r2SCAN ΔSCF on HSE06 geometries predicts that a Si atom (bonded to 2 O at 1.63 to 1.64 Å and 2 Si at 2.33 Å; bonded to the added O; 0.6 Å into the Si from the interface) at a Si dangling bond (backed by two Si and one O) with added OH (charge 0; 0.4 Å into the amorphous HfO2 from the interface) in a stack of Si(001)–HfO2 interface (remark: atoms' shifts narrowly missed their lab check; one small model of the interface; the frozen core made Si's shifts 12% too large in test molecules) has a Si 2p core-level shift relative to the same atom in the defect-free structure of 0.43 eV.
r2SCAN on HSE06 geometries predicts that N incorporated on the O sublattice complexed with the H interstitial in o-HfO2 [Pca2_1] (charge -1, spin 1/2, on the O site with 3 Hf at a mean 2.10 Å, about C1 symmetry, nucleus: O with 3 Hf at 2.02 to 2.18 Å, 3.59 Å from the atom with the most spin) (remark: this charge is never the stable one; the electron may be partly the host's own) has a ¹⁷O NQCC of 1.67 MHz and a Voronoi spin population of the atom of 0.068 electrons.
B3LYP-D4/C-PCM gives the first intermediate in the aqueous cleavage of the Si-N bond of SiF3-NHSiH3 (a cluster model of silicon nitride) by F⁻ (6 further explicit waters, etchant at 1 mol/L, associative path; at this point: adduct) a Si–N distance to the leaving group of 1.726 Å.
RPBE//rev-vdW-DF2 gives the reaction Si2Cl6* → 2 SiCl3* on Si-terminated C54-TiSi2(111) precovered with 8.8 Si per nm² (1.36 nm² cell) (remark: DFT didn't follow the whole path; the clean surface's value is doubtful) a ΔE_a,app (covered − clean), with gas-phase reference states of 0.14 eV.
r2SCAN+rVV10 gives a zero-bias (short-circuit) wurtzite GaN(0001) capacitor with two MoO2-terminated SrMoO3(001) contacts (8-cation-layer film, SrMoO3 (cubic perovskite) strained to the film lattice, abrupt monodomain model) (remark: not checked against measurements) a strain normal to the interface at the film's mid-thickness, taking bulk with the same in-plane lattice as zero of -0.3 % and an average out-of-plane polar cation–anion displacement in the bulk of 0.64 Å.
HSE06 gives a V_O + NH complex near the a-HfO2/a-InGa3Zn2O8 interface (in the amorphous InGa3Zn2O8, 0.7 Å away from interface 1) (remark: one site in one model; shallow levels aren't counted; the passivant doesn't stay bonded at the defect; the defect moves or rebonds away from this site; includes a wider rearrangement of the stack; a more oxidized form may be more stable) a stable charge state at the VBM of amorphous InGa3Zn2O8 of 6 e.
r2SCAN predicts that an H atom (neighbours Zn at 1.68 Å (which has 4 O), In at 1.89 Å (5 O); nearest O at 2.40 and 2.60 Å) at interstitial H (charge -1; as H on metal; nearest metals Zn at 1.7 Å, In at 1.9 Å, Zn at 2.6 Å, In at 3.2 Å and In at 3.3 Å) in amorphous In-Ga-Zn-O (In:Ga:Zn = 5:1:3) (remark: such values missed their lab check, which had only other elements; a learned potential made the glass; usually not the lowest form at this charge; includes a lasting rearrangement of the glass) has a nuclear quadrupole coupling constant C_Q of ²H of 0.063 MHz and an EFG asymmetry parameter η of 0.28.
r2SCAN gives vacancy-assisted Be migration in Pd2Si [P-62m] (Pd-site substitutional–vacancy pair, vacancy also on the Pd site) a Bader charge on Be at the saddle point of 1.53 e, a local magnetic moment on Be in the transition state of 0 μB, a transition-state relaxation volume of -2.6 Å^3, a shortest Be-Pd interatomic distance at the saddle point of 2.29 Å and a shortest Be-Si interatomic distance at the saddle point of 2.44 Å.
HSE06 ΔSCF on r2SCAN+rVV10 geometries gives a Si atom (bonded to H and 3 Cl, and to N of the surface) of intact adsorbed SiHCl3 on clean AlN(10-10) (adsorbate coverage of 1.08 per nm²) (remark: not checked against measurements; partly dissociated, with a bond stretched by over 18%; at best metastable, as a reacted form is lower) a ΔE_b(Si 2p3/2) relative to the Si site with bonds to H and 3 Cl in an isolated SiHCl3 molecule of -1.54 eV.
optB88-vdW//rev-vdW-DF2 predicts that RhF6 adsorbed on the Rh(111) surface precovered with 9.9 × 10^14 Si atoms/cm² (1.01 nm² of surface per periodic cell) (remark: the same calculation in rev-vdW-DF2 missed its lab check on clean surfaces; an adsorbed state may be short-lived; it may split as it lands) has a ΔE_ads (negative for stable adsorption) of -7.56 eV and a ΔE_ads relative to the clean surface (positive = weaker adsorption) of -3.25 eV.
r2SCAN gives diffusion of interstitial Cl in WSi2 [I4/mmm] (highest-lying saddle configuration for diffusion in 3D, chlorine neighboured by 4 Si and 1 W, host silicon dislodged from lattice sites) a ħω of Cl (softer of two modes perpendicular to the path, fixed host) of 31 meV and a higher vibrational energy ħω of Cl perpendicular to the migration path (host atoms fixed) of 56 meV.
ωB97X-D3(BJ) gives the gas-phase reaction Mo(MeCp)(CO)(NO) + Si(CH3)(OSiH3)3 → Mo(Si(OSiH3)3)(MeCp)(CH3)(CO)(NO) (second reactant: a molecular model of a methyl; surface modeled: a low-k organosilicate) an entropy of the singlet transition state relative to the separated reactants at 298 K and 1 bar of -221.0 J/(mol K) and a zero-point vibrational energy contribution to the enthalpy of activation from separated reactants along the singlet path of 4.7 kJ mol⁻¹.
PBEsol predicts that Co substituting for Ni at the (101) twin boundary in MnP-type NiSi (one solute atom per 1.01 nm²) (remark: not checked against measurements) has an E_seg at the most stable segregation site, relative to a substitutional site in bulk NiSi (negative if bound) of 0.08 eV.
harmonic transition-state theory on rev-vdW-DF2 gives Cl loss from adsorbed Al(CH3)2Cl to give Al(CH3)2* and Cl* on Al/Co-terminated CoAl(110) with 14.3 atoms/nm² of predeposited Al (0.91 nm² of surface per periodic cell) (remark: this method missed its lab check on clean surfaces' barriers; an adsorbed state may be short-lived; further bonds break past the saddle) a log10(k_rev/s⁻¹) at 300 °C, per site at unit coverages of 11.3.
r2SCAN with HSE06 band edges gives Er on Ti's site in tetragonal BaTiO3 [P4mm] (with chemical potentials relative to the elements of 0 eV for Er and 0 eV for Ti) (remark: the perfect host is probably unstable at 0 K; the guest's 4f shell is frozen; not checked against measurements) a formation energy at the VBM for charge state +1 of 2.17 eV, a formation energy at the VBM for charge state -1 of 2.66 eV and a formation energy for E_F in the middle of the band gap of 1.01 eV.
r2SCAN gives an O atom (bonded to 2 In and 2 Ga; 3.60 Å from the defect) at interstitial H (charge -1; as H on metal; nearest metals In at 1.8 Å, Ga at 2.4 Å, Ga at 2.9 Å, In at 2.9 Å and Zn at 3.0 Å) in amorphous In-Ga-Zn oxide (In:Ga:Zn = 3:2:1) (remark: not checked against measurements; a learned potential made the glass; usually not the lowest form at this charge; without the cell's charged background, about 0.2 eV higher per unit of positive charge; with the core hole its sign may differ) an initial-state O 1s core-level shift (CLS) from the mean O binding energy in the defect-free film of -0.19 eV and a defect-induced initial-state shift in the O 1s binding energy of the same atom of -0.01 eV.